Calculated properties

With RPBE//rev-vdW-DF2, we obtain for the reaction SiF2I* → SiFI* + F* on Si-terminated CoSi2(111) an activation barrier from the adsorbed reactant of 0.53 eV. With HSE06 on r2SCAN geometries, we obtain for an O atom (bonded to 2 In and 1 Zn; 3.38 Å from the defect) at interstitial H (charge -1; as H on metal; nearest metals Ga at 1.6 Å, In at 2.5 Å, Zn at 3.3 Å, Zn at 3.3 Å and In at 3.3 Å) in amorphous mixed oxide of indium, gallium and zinc in the atomic proportions 2:2:1 (remark: such values missed their lab check; a learned potential made the glass; usually not the lowest form at this charge) a quadrupole coupling C_Q of ¹⁷O of 4.98 MHz. With r2SCAN+rVV10, we obtain for a short-circuited VN(111)/HfO₂(111)/VN(111) capacitor with a ferroelectric Pca2_1 film and N-terminated electrodes (monodomain film of 6 cation layers, rocksalt VN electrodes strained to the film lattice, sharp interfaces, P relative to cubic fluorite) (remark: not checked against measurements; the electrode is strained by up to 7.3%; an electrode reconstructed) an out-of-plane polarization in the film's middle as a share of the bulk's of 107 %. Calculations on the vapor-phase elimination of atomic O from TeO₂F to give TeOF with B2GP-PLYP-D3(BJ)//ωB97X-D3(BJ) (remark: not checked against measurements) yield a bond dissociation energy at 0 K of 2.39 eV. With r2SCAN+rVV10, we obtain for an unsupported 6-cation-layer (011) slab cleaved from ferroelectric o-ZrO₂ (Pca21) (c as the polar axis, uptake of 3 H₂O per surface plus transfer of 1 H⁺ from the positive to the negative surface, cell area 38 Å²) (remark: not checked against measurements) a surface stress along the cell's 5.27 Å edge (positive if tensile) of -0.61 N/m, a surface stress perpendicular to the cell's 5.27 Å edge (positive if tensile) of 0.70 N/m and a magnitude of the shear surface stress along the cell's 5.27 Å edge of 0.07 N/m. With RPBE, we obtain for Cu substituting for Ru at the Σ3 (112)[1-10] symmetric tilt grain boundary in CsCl-type RuAl (number of solute atoms per unit GB area = 1.15 nm⁻²) (remark: not checked against measurements) a segregation energy from the same sort of site in bulk RuAl (negative if bound) (most stable site) of -0.13 eV. With PBEsol ΔSCF on r2SCAN geometries, we obtain for an O atom (bonded to 4 Hf at 2.18 to 2.25 Å; 4.1 Å into the amorphous HfO2 from the electrode's outer plane) in a stack of amorphous HfO2 between W(110) electrodes (remark: atoms' shifts narrowly missed their lab check; one small model of the interface; the stack has a lower, rebuilt form; the shift's zero is unsure by a few tenths of an eV) a core-level O 1s binding-energy shift (relative to the mean line 3 to 5.5 Å from the metal in the amorphous HfO2) of 0.18 eV, an initial-state part of the O 1s shift (relative to the mean line 3 to 5.5 Å from the metal in the amorphous HfO2) of 0.02 eV and a final-state (screening) part of the O 1s shift (relative to the mean line 3 to 5.5 Å from the metal in the amorphous HfO2) of 0.16 eV. Calculations on a shorted MFM stack of RuAl(110)/o-ZrO₂(001) (Pca21)/RuAl(110) (thickness 8 cation planes, CsCl-structured RuAl strained in plane to the ferroelectric, atomically sharp interfaces, monodomain, polarization with respect to the cubic fluorite phase) with r2SCAN+rVV10 (remark: not checked against measurements) yield a lower principal strain of the electrode to fit the film (positive if tensile) of 2.1 % and a higher principal strain of the electrode to fit the film (positive if tensile) of 3.9 %.